Calculated properties

formula	symmetry	functional	formation energy per atom [eV per atom]	experiment
RaZn2Si2	I4/mmm	r²SCAN	-0.2	-
ZrMnBe	Cmcm, orthorhombic	r²SCAN	-0.1	-
SrAlPbH	P3m1	r2SCANh	-0.5	-
YNbN2I2	P21/m	r2SCAN+D4	-1.4	-
Sr2IrH5	P4/nmm	PBE	-0.6	-
BaMgTe2	Pnma	PBE	-1.3	-
ordered PbZr0.5Ti0.5O3	P4mm, tetragonal	r2SCANh	-2.6	-
MnFeBO4	Pnma, orthorhombic	r²SCAN	-2.1	-
Ba2MoO5	Pnma, orthorhombic	r²SCAN	-2.8	-
LaCrO4	I4_1/amd, tetragonal	r2SCAN+U	-2.8	-
H3B7O9	R3, rhombohedral	PBE	-1.9	-
Mg2ZnWO6	R3, rhombohedral	r2SCANh	-2.5	-
TiTa3Nb3Mo	Pmm2, orthorhombic	r2SCAN+rVV10	0.0	-
LiCrV2O4	P2/c, monoclinic	r2SCAN+U	-2.3	-
RbNb2O4	Cmm2, orthorhombic	r²SCAN	-2.6	-
Mg3SbAs	P3m1, trigonal	r2SCAN+rVV10	-0.6	-
CdSeO3	Pnma, orthorhombic	r2SCANh	-1.1	CdSeO3 (phase not stated): formation enthalpy -1.206 eV/atom (298 K)
LaPtO3	P21/c	r²SCAN	-2.2	-
HgSe	P4, tetragonal	r²SCAN	-0.2	HgSe (F-43m): formation enthalpy -10.4 kcal/mol (298 K)
BaMg2Si2	I4/mmm, tetragonal	PBE	-0.4	-
Cs5Fe4S9	C2/m, monoclinic	r²SCAN	-1.0	-
PbMg2I6	P-3m1, trigonal	HSE06+D3	-1.0	-
GdRhZn2	I4/mmm, tetragonal	r²SCAN	-0.4	-
Gd3MgH4	P4/mmm, tetragonal	r²SCAN	-0.5	-